Computed values

We ran r²SCAN+rVV10 on (001)-oriented polar orthorhombic ZrO₂ (space group Pca2_1) between short-circuited (110)-oriented molybdenum electrodes (8 cation planes thick, bcc Mo strained to fit the film, abrupt single-domain model, polarization counted from cubic fluorite, with 1/2 H added for each outermost cation at its top interface, polarized toward the top interface, at the interface that the polarization points away from) (remark: not checked against measurements) and found that its areal density of contacts from the film's O to the electrode's Mo is 18.8 per nm², its shortest length of contacts from the film's O to the electrode's Mo is 2.06 Å, its mean length of contacts from the film's O to the electrode's Mo is 2.18 Å, its areal density of contacts from the film's Zr to the electrode's Mo is 26.3 per nm², its shortest length of contacts from the film's Zr to the electrode's Mo is 2.94 Å and its mean length of contacts from the film's Zr to the electrode's Mo is 3.41 Å.

When (001)-oriented polar orthorhombic Hf₀.₅Zr₀.₅O₂ (space group Pca2_1) between short-circuited (110)-oriented molybdenum electrodes (8 cation planes thick, ordered alloy, bcc Mo strained to fit the film, abrupt single-domain model, polarization counted from cubic fluorite, with Pt in place of the metal of the electrode's first plane at its top interface, polarized away from the top interface, at the interface that the polarization points toward) is calculated with r²SCAN+rVV10 (remark: not checked against measurements; an electrode reconstructed; the film reconstructed here), the areal density of contacts from the film's O to the electrode's Mo is 11.4 per nm², the shortest length of contacts from the film's O to the electrode's Mo is 2.10 Å, the mean length of contacts from the film's O to the electrode's Mo is 2.17 Å, the areal density of contacts from the film's Hf to the electrode's Mo is 13.9 per nm², the shortest length of contacts from the film's Hf to the electrode's Mo is 2.80 Å and the mean length of contacts from the film's Hf to the electrode's Mo is 3.30 Å.